Simulation summary

formula  system  method  remark  log10 of the desorption rate constant in s⁻¹ (200 °C)  log10 of the desorption rate constant in s⁻¹ (300 °C)  log10 of the desorption rate constant in s⁻¹ (400 °C)
CH3CCCCH(ads) on Mo(110)  -  detailed balance with unit sticking on optB88-vdW//rev-vdW-DF2  the same calculation in rev-vdW-DF2 missed its lab check on binding energies  -37.8  -27.9  -21.0
SiCl3CH3(ads) on Ru(0001)  -  detailed balance with unit sticking on optB88-vdW//rev-vdW-DF2  the same calculation in rev-vdW-DF2 missed its lab check on binding energies  9.2  10.3  11.1
cyclo[CH2CH2CH2CH2CH2CH2CHCH] adsorbed on Al-terminated θ-CuAl2(001)  -  detailed balance with unit sticking on r²SCAN+rVV10//rev-vdW-DF2  the same calculation in rev-vdW-DF2 missed its lab check on binding energies  3.8  6.3  8.0
CH3F surface species on an MoSi2(112) slab (tetragonal, Si-terminated)  -  detailed balance with unit sticking on optB88-vdW//rev-vdW-DF2  the same calculation in rev-vdW-DF2 missed its lab check on binding energies  11.7  12.0  12.2
SiClF3 adsorbed on Si-terminated Mo5Si3(110)  -  detailed balance with unit sticking on r²SCAN+rVV10//rev-vdW-DF2  the same calculation in rev-vdW-DF2 missed its lab check on binding energies  12.9  13.3  13.5
SiI3N(CH3)2 adsorbate on Mo3Si(110), Si-terminated  -  detailed balance with unit sticking on rev-vdW-DF2  this method missed its lab check on binding energies; an adsorbate has partly split  3.4  6.1  8.0
CH3NCH2 adsorbed on Ni-terminated δ-Ni2Si(100) (axes b < a < c)  -  detailed balance with unit sticking on rev-vdW-DF2  this method missed its lab check on binding energies  1.5  4.1  5.8
Si3H8 adsorbed on the Si-terminated TiSi(210) surface (b < c < a)  -  detailed balance with unit sticking on optB88-vdW//rev-vdW-DF2  the same calculation in rev-vdW-DF2 missed its lab check on binding energies; an adsorbate has partly split  -3.5  0.5  3.3
AlH2(dmap) adsorbed on Al/Ni-terminated NiAl(110)  dmap: 1-dimethylamino-2-propoxide  detailed balance with unit sticking on r²SCAN+rVV10//rev-vdW-DF2  the same calculation in rev-vdW-DF2 missed its lab check on binding energies  -7.9  -3.4  -0.3
SiH2Cl2* on Si-terminated C54-TiSi2(111)  -  detailed balance with unit sticking on rev-vdW-DF2  this method missed its lab check on binding energies; some starts fell apart, so it may be short-lived  11.5  12.3  12.8
CH3 adsorbed on Ir(211)  -  detailed balance with unit sticking on rev-vdW-DF2  this method missed its lab check on binding energies  -11.6  -6.7  -3.3
Cu(Me-amd) adsorbed on Cu(111)  Me-amd: N,N'-dimethylacetamidinate  detailed balance with unit sticking on r²SCAN+rVV10//rev-vdW-DF2  the same calculation in rev-vdW-DF2 missed its lab check on binding energies  -17.9  -11.3  -6.8